Calculated properties

Compound	Symmetry	System	Functional	Mean radial displacement of the defect's first coordination shell (positive outward) [Å]	Largest displacement magnitude among host-lattice atoms [Å]
Sc4AlN5	C2/m	neutral N vacancy (next to 2 Al and 4 Sc), 30-atom cell	r2SCAN	0.080	0.128
HfZr3Nb2N6	P-6m2	neutral N vacancy (site 1 of 3), 48-atom cell	r2SCAN	0.025	0.060
TiCuAl₂	P4/mmm	neutral antisite Al on the Ti sublattice, cell size N_atoms = 32	PBEsol	-0.026	0.131
Pb₄SnS₂Te₃	C2/m	neutral antisite S on the Te sublattice (site 1 of 2), cell size N_atoms = 30	PBEsol	-0.175	0.189
InGa2AlSb4	Pmm2	neutral Ga vacancy (site 2 of 2), under -1.6% of biaxial strain in the (001) plane ({001} on the underlying tetragonal axes), 32-atom cell	PBEsol	-0.397	0.478
GeHfO₄	P6₃mc	neutral antisite Ge on the Hf sublattice, cell size N_atoms = 36	r2SCAN	-0.185	0.202
GeSi₂	Cm	neutral antisite Ge on the Si sublattice (site 3 of 5), cell size N_atoms = 36	PBEsol	0.036	0.038
YScAlN3	P3m1	neutral N vacancy (next to 3 Sc and 3 Y), 24-atom cell	PBE	0.049	0.066
LuAl₃O₆	R3	neutral Al vacancy (site 1 of 3), cell size N_atoms = 40	r2SCAN	0.201	0.466
Zn₃SSe₂	P6₃mc	neutral antisite S on the Se sublattice (site 1 of 2), cell size N_atoms = 36	PBE	-0.091	0.092
GaAl₅PAs₅	P3m1	neutral Al vacancy (site 5 of 5), cell size N_atoms = 36	PBE	0.135	1.597
Na7Al3O8	P-1	neutral Al vacancy (site 3 of 3), 36-atom cell	r2SCAN	0.320	0.802
CdZnAl₄O₈	Cm	neutral O vacancy (site 2 of 8), cell size N_atoms = 28	PBEsol	0.257	0.527
Al3As2Sb	P3m1	neutral Al vacancy (next to 4 As), 24-atom cell	r2SCAN	-0.084	0.118
LuScTa2O8	C2	neutral Ta vacancy (site 1 of 2), 24-atom cell	PBE	0.269	0.411
Ti₂NbCN₂	P3m1	neutral Ti vacancy (next to 6 N), cell size N_atoms = 24	r2SCAN	0.093	0.094
SnGeSe4	P-3m1	neutral Se-on-Ge antisite, 24-atom cell	r2SCAN+D3(BJ)	0.078	0.080
Y₉Sc₂InN₁₂	C2/m	neutral antisite Sc on the Y sublattice (site 3 of 4), cell size N_atoms = 24	PBE	-0.060	0.062
Ca₃Zr₃Sn₂C₂	P-4m2	neutral Zr vacancy (site 1 of 2), cell size N_atoms = 30	PBEsol	0.302	0.390
anti-CdI2-type Ag₂O	-	neutral Ag vacancy, cell size N_atoms = 27	PBE	0.150	0.152
TiTaNbC₃	P3m1	neutral antisite Nb on the Ti sublattice, cell size N_atoms = 24	PBE	0.018	0.020
RuCuAl₄	R-3m	neutral antisite Ru on the Cu sublattice, cell size N_atoms = 24	PBEsol	-0.009	0.035
ordered In₀.₅Ga₀.₅P	Pm	neutral In vacancy (site 2 of 3), cell size N_atoms = 24	PBEsol	-0.243	0.387
Hf₃Si₃P₈	Imm2	neutral P vacancy (site 2 of 4), cell size N_atoms = 28	LDA	0.118	1.249